Calculated properties

A germanium–hafnium defect pair (Ge$_\text{Zr}$–Hf$_\text{Zr}$) in baddeleyite (zirconia) (charge -1, spin 1/2, about C1 symmetry, nucleus: O with 3 Zr at 2.09 to 2.17 Å, 2.58 Å from the atom with the most spin) was studied in HSE (remark: this charge is never the stable one), where its a$_{iso}$(¹⁷O) equals -56.3 MHz, its anisotropic ¹⁷O hyperfine coupling constant b (A∥ = a + 2b) equals -9.00 MHz, its electric quadrupole interaction constant eQV_zz/h of O-17 equals 0.46 MHz, its quadrupolar asymmetry parameter η$_Q$ equals 0.75, its Voronoi spin population of the atom equals 0.070 electrons and its N$_s$↑ − N$_s$↓ in the atom's PAW sphere equals 0.007 electrons. An O atom (neighbours In at 2.07 Å (which has 4 O), In at 2.11 Å (5 O), In at 2.14 Å (5 O); 2.1 Å from the defect) at an O vacancy (charge +2; the missing O was bonded to 4 In; nearest metals In at 2.2 Å, In at 2.6 Å, In at 2.7 Å, In at 2.8 Å and In at 3.6 Å) in amorphous-phase In$_2$O$_3$ was studied in r2SCAN ΔSCF (remark: not checked against measurements; a learned potential made the glass; includes a lasting rearrangement of the glass; without the cell's charged background, about 0.2 eV higher per unit of positive charge), where its ΔBE(O 1s) relative to the O mean in the defect-free film equals 0.55 eV. Within r²SCAN, a silicon–yttrium defect pair (Si$_\text{Hf}$–Y$_\text{Hf}$) in m-hafnium oxide (defect charge of -1) is found to have a Bader partial charge q on one oxygen atom lying 0.5 Å from the defect center of -1.50 e, a Bader partial charge q on one hafnium atom lying 2.5 Å from the defect center of 2.62 e, a Bader partial charge q on one oxygen atom lying 2.6 Å from the defect center of -1.30 e, an O QTAIM charge (single atom, 2.7 Å from the defect centre, lower-valued of 2 site types there) of -1.50 e, a net Bader charge of one oxygen atom located 2.7 Å from the center of the defect, for the higher-valued of 2 kinds of site there of -1.36 e and an O QTAIM charge (single atom, 2.8 Å from the defect centre, lower-valued of 2 site types there) of -1.46 e. Silicon-site platinum in 3C-silicon carbide (F$\bar{4}$3m) (overall spin moment 2 μB when the defect charge is 0, 3 μB when it is -1) was studied in HSE (remark: the spin is unsure; such values missed their lab check), where its relaxation energy in charge state 0, from the equilibrium geometry of charge state -1 equals 0.29 eV, its Huang–Rhys factor in charge state 0, starting from the geometry of charge state -1 equals 4.4, its effective harmonic phonon energy of the q = 0 potential energy curve in the 0/-1 configuration coordinate diagram equals 55 meV, its relaxation energy in charge state -1, from the equilibrium geometry of charge state 0 equals 0.30 eV, its Huang–Rhys factor in charge state -1, starting from the geometry of charge state 0 equals 4.5 and its effective harmonic phonon energy of the q = -1 potential energy curve in the 0/-1 configuration coordinate diagram equals 58 meV. A Zn atom (bonded to 4 O; 2.24 Å from the defect) at an O vacancy with one H 2.7 Å away (charge -1; as H on metal; the missing O was bonded to 1 In and 3 Zn; the metals nearest to the vacant site are Zn at 1.6 Å, Zn at 1.8 Å, In at 2.0 Å, Zn at 2.2 Å and Zn at 3.1 Å) in amorphous multicomponent oxide with In, Ga and Zn cations in a mole ratio of 5:1:6 was studied in HSE06 on r2SCAN geometries (remark: such values missed their lab check; a learned potential made the glass; it may ionize in a larger cell; metals trap two of the electrons, and in HSE06 such forms are almost never as stable as charge +1), where its QCC C_Q for Zn-67 equals -29.6 MHz. The band of the skeletal bend at C bonded to three C and Ru (mixed with the antisymmetric Ru-C stretch of CH bonded to two C and Ru; one mode per cell) at the reacting site before the step O-H* + O-Ru(EtCp)* → (O)2Ru* + EtCpH (earlier: Ru(EtCp)(dmpd) binds at O-H and loses dmpd as Hdmpd; dmpd = 2,4-dimethylpentadienyl) on a-SiO$_2$ (4.1 OH/nm²) (in-plane cell area of 1.5 nm²) was studied in r2SCAN+rVV10 (remark: such values missed their lab check in r2SCAN+rVV10; one small patch, and a learned potential made the glass), where its harmonic wavenumber equals 602 cm-1 and its harmonic wavenumber after deuteration (H → D) equals 537 cm-1. Within PBEsol ΔSCF on r2SCAN+rVV10 geometries, an O atom (in CHO; bonded to C, and to Si of the surface) of reacted HCOOH (split into OH (on Si) and CHO (on N and Si)) on clean β-Si$_3$N$_4$(0001) slab (surface coverage 0.67 nm⁻²) (remark: its lab check passed, but had no case like this; the surface is metastable, as it has a lower form; other products may be lower; less sure, as electrons probably drifted into a level that the hole pulls down) is found to have an O 1s core ionization energy (relative to the vacuum level of the surface with no adsorbate, calibrated using one experimental peak) of 539.07 eV. Within r2SCAN molecular dynamics, the recoil ejection of Cl from the surface of GaN(0001), with three Cl for every four top Ga atoms (kick along the outward normal to the Cl atom, which has 2 Cl-Ga bonds to the surface and lies 0.24 Å below the highest atom, 1.05 nm² cell at 0 K, one trajectory after a recoil of 4.682 eV) (remark: the fragment may still share charge with the slab where its flight was stopped) is found to have a Cl kinetic energy perpendicular to the surface at 10.36 fs of 3.97 eV, a Cl kinetic energy perpendicular to the surface at 22.76 fs of 2.86 eV, a Cl kinetic energy perpendicular to the surface at 37.51 fs of 1.99 eV, a Cl kinetic energy perpendicular to the surface at 54.27 fs of 1.41 eV, a Cl kinetic energy perpendicular to the surface at 71.11 fs of 1.10 eV and a Cl kinetic energy perpendicular to the surface at 93.56 fs of 0.89 eV. Within r2SCAN on HSE06 geometries, F on O's site next to interstitial H in α-quartz GeO2 (P3121) (charge +1, spin 1/2, about C1 symmetry, nucleus: O with 1 H at 0.99 Å and 2 Ge at 1.83 to 1.94 Å, 1.94 Å from the atom with the most spin) (remark: this charge is never the stable one) is found to have an electric quadrupole interaction constant eQV_zz/h of O-17 of 8.91 MHz and a Voronoi spin population of the atom of 0.085 electrons. The band of the Si-Si stretch of SiH bonded to two Cl and Si (mixed with the symmetric Si-Cl stretch of Cl bonded to Si; motion of the slab's own bonds; one mode per cell) at the reacting site after the step SiH2Cl2(g) → SiHCl2* + H* (at the two atoms of one dimer (bare Si and bare Si)) on bare Si$_{0.25}$Ge$_{0.75}$(001)-2×1 (in-plane cell area of 2.5 nm²) was studied in GGA-PBEsol (remark: not checked against measurements; the product may have lower forms; rough, from few k-points), where its IR band intensity per simulation cell (sum over both field directions parallel to the surface) equals 4.0 km/mol. Within BEEF-vdW on rev-vdW-DF2 geometries, an ordered monolayer of the carboxylic acid C12H25NO2 (R-COOH → RCOO* + H*, R = 11-aminoundecyl, H* on a surface anion) on uncoated AlN(10$\bar{1}$0) substrate (remark: this kind of calculation missed its lab check) is found to have a most stable coverage by energy per molecule (among 2.59, 3.24 and 4.32) of 3.24 molecules/nm². Within r²SCAN, (Li, Si) co-doped layered hexagonal AlN with 8.33% Li and 16.7% Si on the cation sites, layers held flat (unstressed, disorder represented by a single Al$_{36}$Si$_8$Li$_4$N$_{48}$ quasirandom cell) (remark: not checked against measurements) is found to have an energy relative to the wurtzite phase of 268.1 meV per formula unit. Within r2SCAN on HSE06 geometries, aluminum-site ruthenium in α-alumina (charge 0, spin 1/2, about C3 symmetry, nucleus: O with 3 Al at 1.82 to 1.96 Å and 1 Ru at 2.01 Å, 2.01 Å from the atom with the most spin, mean of 3 alike) (remark: in a test radical the isotropic part was over 25% off the all-electron value) is found to have an a$_{iso}$(¹⁷O) of -6.28 MHz and an anisotropic ¹⁷O hyperfine coupling constant b (A∥ = a + 2b) of -5.62 MHz. Within LAK on r2SCAN geometries, an In atom (bonded to 6 O; 3.79 Å from the defect) at interstitial H (charge +1; as a hydroxyl; nearest metals Zn at 2.5 Å, In at 2.7 Å, Zn at 3.0 Å, Zn at 3.1 Å and Ga at 3.4 Å) in low-density amorphous structure of InGaZnO$_4$ at 5.24 grams per cubic centimetre (remark: such values missed their lab check, which had only other elements; a learned potential made the glass; includes a lasting rearrangement of the glass) is found to have a C_Q (e²qQ/h) of ¹¹⁵In of -106 MHz. Within HSE, interstitial-type O defect near the boundary of non-crystalline Al$_2$O$_3$ on non-crystalline In$_3$GaZn$_2$O$_8$ (site 2.2 Å deep on the a-Al$_2$O$_3$ side of interface 1, coordination 1 Al + 1 In + 1 O for q = +2, 2 Al + 1 In for q = -2) (remark: one site in one model; shallow levels aren't counted; the defect moves or rebonds away from this site; its depth differs with its charge) is found to have a thermodynamically stable charge state with E$_F$ at the valence band maximum of amorphous In$_3$GaZn$_2$O$_8$ of 1 e and an equilibrium charge state at E$_F$ = E$_C$ in a-In$_3$GaZn$_2$O$_8$ of -2 e. Within HSE06 ΔSCF on r2SCAN+rVV10 geometries, a surface Ti atom (bonded to 5 O, and to S of the adsorbate; 0.8 Å below the adsorbate-free surface's top heavy atom) beside intact adsorbed BuSH on bare anatase TiO2(101) (coverage 0.86 per nm²) (remark: its lab check passed, but had no case like this; its calibration, in a metal, may not carry over; less sure for a transition metal in a compound) is found to have a Ti 2p3/2 core ionization energy (relative to the vacuum level of the surface with no adsorbate, calibrated using one experimental peak) of 463.49 eV. Within PBEsol with spin-orbit coupling, an α-In$_2$Se$_3$-type AlGaTe$_3$ monolayer ordered Te-Al-Te-Ga-Te upward (optimized from a polar initial structure, lower metal tetrahedrally and upper metal octahedrally coordinated) (remark: not checked against measurements; rough, as the gap is nearly or fully closed; the polar form is unstable; another form is lower than the polar one) is found to have an E$_{VBM}$(Γ) − E$_{vac}$ (top side) of -5.037 eV and a lowest conduction-band energy referred to the vacuum above (at 0.96 of the way from the zone centre to M) of -4.956 eV. A Ga atom (bonded to 5 O; 3.89 Å from the defect) at an O vacancy (charge 0; the missing O was bonded to 1 In and 2 Ga; nearest metals Ga at 1.6 Å, In at 1.7 Å, Ga at 1.9 Å, Ga at 3.0 Å and Ga at 3.4 Å) in amorphous In-Ga oxide (In:Ga = 1:2) was studied in r²SCAN (remark: not checked against measurements; a learned potential made the glass; with the core hole its sign may differ), where its ΔE$_B$(Ga 1s, initial state) with respect to the pristine-film Ga average equals 0.16 eV and its Ga 1s BE shift (initial state only, same atom, defective minus pristine) equals 0.37 eV. A random O atom in amorphous InZnO_x (In/Zn = 5/1) (non-defective) was studied in r2SCAN with a full core hole (remark: such values missed their lab check; a learned potential made the glass), where its mean O K-edge absorption centroid energy of the 3 O atoms bonded to 2 In and 2 Zn (window 528–548 eV, broadening 1 eV, energy scale calibrated to the measured peak of ZnO) equals 538.36 eV, its site-averaged O K-edge XANES centroid for O coordinated by 3 In (17 sites, range 528–548 eV, broadening 1 eV, aligned to the experimental ZnO peak) equals 538.26 eV, its mean O K-edge absorption centroid energy of the 16 O atoms bonded to 3 In and 1 Zn (window 528–548 eV, broadening 1 eV, energy scale calibrated to the measured peak of ZnO) equals 538.32 eV and its site-averaged O K-edge XANES centroid for O coordinated by 4 In (18 sites, range 528–548 eV, broadening 1 eV, aligned to the experimental ZnO peak) equals 538.20 eV. Within r²SCAN, nickel-site rhenium in dinickel silicide (Ni$_2$Si) (Pnma) (most stable of the symmetry-inequivalent sites) is found to have a Bader charge on Re of -0.39 e, a μ(Re) of 0 Bohr magnetons, a trace of the relaxation volume tensor of 6.0 Å³, a closest Re-Si contact of 2.41 Å and a closest Re-Ni contact of 2.61 Å. Within r²SCAN, an O atom (neighbours Zn at 1.92 Å (which has 4 O), In at 2.10 Å (5 O), In at 2.25 Å (7 O)) in amorphous InZnO_x (In/Zn = 1/1) (defect-free, melt-quenched sample 7) (remark: not checked against measurements; a learned potential made the glass) is found to have a ΔE$_B$(O 1s, initial state) with respect to the pristine-film O average of -0.14 eV. Within r2SCAN-D4//ωB97X-D3(BJ), gaseous HfCl2(NH3) (name: amminedichlorohafnium) (remark: not checked against measurements; another form is lower in this method; this method's vertical and adiabatic electronic energies are in an impossible order, so at least one is poor) is found to have an AEA (anion consists of loosely bound fragments) of 0.53 eV. Within a mean-field microkinetic model on optB88-vdW//rev-vdW-DF2 (worse than guessing on published processes), thermal atomic layer deposition of NiSi on the mixed Ni/Si-terminated (010) surface of NiSi, indexed with b < a < c, using alternating NiCl$_2$(tmeda) and SiH$_3$N(CH$_3$)$_2$ pulses, NiCl$_2$(tmeda) first (doses: 10 Pa for 2 s then 100 Pa for 10 s, with 5 s purges, tmeda: tetramethylethylenediamine) (remark: this model missed its lab check; growth from the precursor alone may be false; the model has no sink for the precursor's carbon, so any that stays limits growth; some by-products' volatility is assumed; saturation is unsure, as dense layers rebuild the surface; self-limited growth, off the film's composition, with solid C favoured; the amount may depend on the film's assumed reach) is found to have a net Ni growth per cycle at 400 °C of 27 atoms/nm² and a net Si growth per cycle at 400 °C of 53 atoms/nm². Within r²SCAN, interstitial Zn at the perfect 60° dislocation in silicon (Si) (Fd$\bar{3}$m) (Burgers vector 1/2⟨110⟩, line along ⟨110⟩, glide plane (111), core structure: glide set, with a 5/7 ring and its core atoms paired along the line, one defect per 15.4 Å of line) (remark: not checked against measurements) is found to have a bulk defect level (+2/+1) above E$_v$ of 0.03 eV and a bulk defect level (+1/0) above E$_v$ of 0.40 eV.